DFT results

Ag₂O (Cmcm); r2SCAN; splitting of the top two valence bands: 0.25 eV
CuIn₅Se₈ (P4̄2m); r2SCAN+rVV10; splitting of the top two valence bands: 0.00 eV